First-principles data

Calculations on ordered W0.75Mo0.25C (Imm2, No. 44) with PBEsol yield a formation energy of -0.2 eV/atom.
Calculations on CoNiO3 (R-3, No. 148) (-3% equibiaxial strain in (0001)) with CHGNet 0.3.0 (machine-learned potential) yield an energy relative to the unstrained cell of 7.936 meV/atom and a mean in-plane stress, positive in tension of -4.755 GPa.